Simulation summary

Within HSEsol, a (001) slab of LaRuSn (slab thickness of about 10 Å, indexed in the ordered cell, La atoms nearest the surface replaced with Lu) is found to have a density of states N(E) averaged over approximately E_F ± 0.2 eV of 0.438 states/eV per atom.

Within LDA (VWN), MnAl (110) (Pm-3m) (18.5-Å-thick slab) is found to have a density of states N(E) averaged over approximately E_F ± 0.2 eV of 1.087 states/eV per atom, an electron spin polarization in an energy window around E_F of -56.29 % and a largest local spin magnetic moment μ_spin of 3.316 Bohr magnetons.

PdIrTe3 (Cmc21) was studied in LDA, where its density of states N(E) averaged over approximately E_F ± 0.2 eV equals 0.581 states/eV per atom.

Within r²SCAN, Co2Ni3Cu2 (100) (I4mm) (3.7-Å-thick slab) is found to have a density of states N(E) averaged over approximately E_F ± 0.2 eV of 0.802 states/eV per atom, an electron spin polarization in an energy window around E_F of -66.74 % and a largest local spin magnetic moment μ_spin of 2.138 Bohr magnetons.

Within GGA-PBEsol, IrPdGe (100) (P4/nmm) (5.8-Å-thick slab) is found to have a density of states N(E) averaged over approximately E_F ± 0.2 eV of 0.827 states/eV per atom.

Within r2SCAN+rVV10, MnPt2Cu6 (100) (C2/m) (10.5-Å-thick slab) (remark: not the ground state) is found to have a density of states N(E) averaged over approximately E_F ± 0.2 eV of 0.386 states/eV per atom, an electron spin polarization in an energy window around E_F of -6.86 % and a largest local spin magnetic moment μ_spin of 3.981 Bohr magnetons.

The (001) surface of EuIrSn2 (Cmcm) (15.0 Å film) was studied in HISS, where its density of states N(E) averaged over approximately E_F ± 0.2 eV equals 0.358 states/eV per atom, its electron spin polarization in an energy window around E_F equals 8.61 % and its largest local spin magnetic moment μ_spin equals 6.955 Bohr magnetons.

Within GGA-PBEsol, NdZnAsO (P4/nmm) is found to have a density of states N(E) averaged over approximately E_F ± 0.2 eV of 1.450 states/eV per atom, an electron spin polarization in an energy window around E_F of 99.47 % and a largest local spin magnetic moment μ_spin of 2.906 Bohr magnetons.